Calculated properties

compound  symmetry  theory  result
Li4AlSbO6  C2  r2SCAN  formation energy -2.3 eV/atom
RbInSn$_{2}$  No. 19  r2SCAN  density 5.43 g/cm³; cohesive energy 2.64 eV/atom
Li$_{2}$BeF$_{4}$  No. 164  r2SCAN  electronic permittivity by r2SCAN 1.90
AuAsF8  P-1  r2SCAN+D4  volume 15 Å³/atom